Calculated properties

Crystal  Symmetry  System  Method  Transition-state energy for N2 dissociation (MLIP energies and geometries) [eV]  non-dissociative N2 adsorption energy for structures optimised and evaluated with a machine-learning interatomic potential [eV]  co-adsorption energy of neighbouring N2 fragments from a machine-learning interatomic potential at its own optimised geometries [eV]
CaRu6P4 (calcium ruthenium phosphide)  P-6m2  (10-11)-oriented surface  PET-MAD  0.09  -1.25  -0.86
orthorhombic zirconium ruthenium phosphide  -  (2 1 0)-oriented surface  PET-MAD  0.96  -0.79  0.51
Er-Mg-Ni compound Er2MgNi2  P4/mbm  (1 1 0)-oriented surface  PET-MAD  -1.31  -1.47  -2.95
Er-Y-Ir compound ErYIr2  Fm-3m  (1 1 0)-oriented surface  PET-MAD  1.40  -0.49  0.83
Gd2RuPd  Fm-3m  (110) surface  PET-MAD  0.22  -1.29  -0.17
cubic Laves phase SrRh2  -  (1 1 1)-oriented surface  PET-MAD  1.09  -1.22  -0.39
DyCo2RuB2 (dysprosium cobalt ruthenium boride)  Cmmm  (0 1 0)-oriented surface  PET-MAD  0.74  -1.39  -0.30
HoOsSi  Pnma  (101) surface  PET-MAD  -0.17  -1.44  -1.93